Calculated properties

- KNOF2 (Pnma): DFT (r2SCAN) magnitude of e²qQ/h at the N site 6.25 MHz, highest N NQR frequency 4.70 MHz, main component V_zz of the EFG tensor at O 2.73 ×10²¹ V/m², O quadrupolar asymmetry parameter η_Q 0.00, magnitude of e²qQ/h at the O site 1.69 MHz, highest O NQR frequency 0.507 MHz
- AsCa2NSr (P4/mmm): DFT (r2SCAN) magnitude of e²qQ/h at the Ca site 11.1 MHz, highest Ca NQR frequency 2.38 MHz, main component V_zz of the EFG tensor at As 6.90 ×10²¹ V/m², As quadrupolar asymmetry parameter η_Q 0.00, magnitude of e²qQ/h at the As site 51.9 MHz, highest As NQR frequency 25.9 MHz
- CaF8K2Th (I-4m2): DFT (r2SCAN) magnitude of e²qQ/h at the Th site 274 MHz, highest Th NQR frequency 82.2 MHz, main component V_zz of the EFG tensor at F 2.97 ×10²¹ V/m², F quadrupolar asymmetry parameter η_Q 0.17
- Al2SbSc5 (I4/mcm): DFT (r2SCAN) magnitude of e²qQ/h at the Sb site 116 MHz, highest Sb NQR frequency 34.8 MHz
- CaCl2 (P42/mnm): r²SCAN+rVV10 magnitude of e²qQ/h at the Cl site 8.86 MHz, highest Cl NQR frequency 4.55 MHz
- AlAuBa (P213): DFT (r2SCAN) magnitude of e²qQ/h at the Al site 12.4 MHz, highest Al NQR frequency 3.73 MHz
- KCrSn2Br8 (P-1): r²SCAN+U+rVV10 magnitude of e²qQ/h at the Cr site 9.09 MHz, highest Cr NQR frequency 4.56 MHz, main component V_zz of the EFG tensor at Sn -7.29 ×10²¹ V/m², Sn quadrupolar asymmetry parameter η_Q 0.27
- Ni10ScZr (Pmmm): DFT (r2SCAN) magnitude of e²qQ/h at the Zr site 40.6 MHz, highest Zr NQR frequency 12.2 MHz
- MgAg5Al2 (I4/mmm): DFT (r2SCAN) magnitude of e²qQ/h at the Al site 2.52 MHz, highest Al NQR frequency 0.684 MHz
- K5NaO2Se (P4/mmm): r²SCAN+rVV10 magnitude of e²qQ/h at the O site 0.966 MHz, highest O NQR frequency 0.290 MHz, main component V_zz of the EFG tensor at Se 0.23 ×10²¹ V/m², Se quadrupolar asymmetry parameter η_Q 0.00
- CaGaSr2 (P4/mmm): DFT (r2SCAN) magnitude of e²qQ/h at the Ca site 0.478 MHz, highest Ca NQR frequency 0.102 MHz, main component V_zz of the EFG tensor at Ga -2.23 ×10²¹ V/m², Ga quadrupolar asymmetry parameter η_Q 0.00, magnitude of e²qQ/h at the Ga site 9.24 MHz, highest Ga NQR frequency 4.62 MHz
- ZrRuZn11 (C2/m): DFT (r2SCAN) magnitude of e²qQ/h at the Ru site 31.0 MHz, highest Ru NQR frequency 9.24 MHz
- GeMoO6Zr (P42nm): r²SCAN+U magnitude of e²qQ/h at the Ge site 8.27 MHz, highest Ge NQR frequency 1.37 MHz, main component V_zz of the EFG tensor at Mo -17.4 ×10²¹ V/m², Mo quadrupolar asymmetry parameter η_Q 0.68, magnitude of e²qQ/h at the Mo site 9.26 MHz, highest Mo NQR frequency 2.58 MHz
- CeCl8Cu2K (P-1): r²SCAN+U magnitude of e²qQ/h at the Cu site 44.6 MHz, highest Cu NQR frequency 22.4 MHz
- ZrTiInAl (P4mm): DFT (r2SCAN) magnitude of e²qQ/h at the Ti site 17.3 MHz, highest Ti NQR frequency 3.71 MHz, main component V_zz of the EFG tensor at In -13.3 ×10²¹ V/m², In quadrupolar asymmetry parameter η_Q 0.00, magnitude of e²qQ/h at the In site 248 MHz, highest In NQR frequency 41.3 MHz
- Pt3Sc2Sr (P4/mmm): DFT (r2SCAN) magnitude of e²qQ/h at the Sc site 6.11 MHz, highest Sc NQR frequency 1.31 MHz